Computed values

| Crystal | Space group | System | Method | Remark | Formation energy from the elements [eV per atom] | experiment |
|---|---|---|---|---|---|---|
| Ta5Ge2.25Ga0.75 | I4/mcm | random alloy | r2SCAN | - | -0.39 | - |
| CuGa0.5Rh0.5O2 | R-3m, #166 | chemically disordered alloy | r2SCAN | - | -1.17 | - |
| Pb0.733La0.267Te | Fm-3m, #225 | chemically disordered alloy | r2SCAN+rVV10 | The cell didn't keep the structure that is given, since its atoms moved up to 1.1 Å from their sites, so its values are those of a distorted form | -0.81 | - |
| CaV0.375Ti0.625O3 | Pnma, #62 | chemically disordered alloy | r2SCAN+U | - | -3.26 | - |
| Sr2V0.75Cr0.25O4 | I4/mmm, #139 | chemically disordered alloy | r2SCAN+U | - | -2.98 | - |
| ErP | Fm-3m, #225 | - | r2SCAN | - | -1.87 | - |
| TiPuPbO6 | P-31c, #163 | - | r2SCAN | - | -2.53 | - |
| VLa3O6 | Cmc21, #36 | - | r2SCAN+U | - | -3.45 | - |
| orthorhombic ZnSiN2 | - | - | r2SCAN | - | -0.97 | - |
| SrTiAs2O8 | C2/m, #12 | - | r2SCAN | - | -2.27 | - |
| MoTaB | I4/mcm | random alloy | r2SCAN | The cell didn't keep the structure that is given, since the atoms of one kind of site moved 0.22 Å together, so its values are those of a distorted form | -0.49 | - |
| Lu0.25Tb0.75VO4 | I41/amd | random alloy | r2SCAN | - | -3.29 | - |
| orthorhombic WP | - | - | r2SCAN | - | -0.39 | - |
| In2Si0.2Ge1.8O7 | C2/m, #12 | chemically disordered alloy | r2SCAN | - | -1.90 | - |
| CdS0.375Te0.625 | P63mc, #186 | chemically disordered alloy | r2SCAN+rVV10 | - | -0.59 | - |
| SrSb2 | P21/m, #11 | - | r2SCAN+rVV10 | - | -0.82 | - |
| ScCo0.25Pt0.75Si | Pnma, #62 | chemically disordered alloy | r2SCAN | - | -1.13 | - |
| InAs0.756Sb0.244 | F-43m | random alloy | r2SCAN+rVV10 | - | -0.31 | - |
| Ta4Ag2O11 | R-3c, #167 | - | r2SCAN | - | -2.60 | - |
| Mg2Si0.486Sn0.514 | Fm-3m, #225 | chemically disordered alloy | r2SCAN | - | -0.22 | - |
| scheelite-type BaMoO4 | I41/a | - | r2SCAN | - | -2.76 | formation enthalpy = -1507.5 kJ/mol (298 K) |
| Sc4SbTe3 | I4/mmm, #139 | - | r2SCAN+rVV10 | - | -1.27 | - |
| Sc0.75Zr2.25Fe2Si3 | Cmcm, #63 | chemically disordered alloy | r2SCAN | - | -0.72 | - |
| IrCoCa2 | R3m, #160 | - | r2SCAN+rVV10 | - | -0.17 | - |
| CdS0.9Te0.1 | P63mc, #186 | chemically disordered alloy | r2SCAN+rVV10 | - | -0.75 | - |
| Sn0.875Mn0.125S | Pnma, #62 | chemically disordered alloy | r2SCAN+rVV10 | - | -0.54 | - |
| CuW0.625Mo0.375O4 | P-1, #2 | chemically disordered alloy | r2SCAN | - | -1.74 | - |
| AgIn0.25As0.75Se2 | R-3m | random alloy | r2SCAN | The cell didn't keep the structure that is given, since it was strained by 4%, so its values are those of a distorted form | -0.21 | - |
| Fe0.75Zr0.25Pt3 | Pm-3m, #221 | chemically disordered alloy | r2SCAN | - | -0.49 | - |
| AlBa2S4 | P-1, #2 | - | r2SCAN+rVV10 | - | -1.97 | - |
| CuPdSrBa | R3m, #160 | - | r2SCAN+rVV10 | - | -0.30 | - |
| SrMo0.5Co0.5O3 | Pm-3m, #221 | chemically disordered alloy | r2SCAN+U | - | -2.43 | - |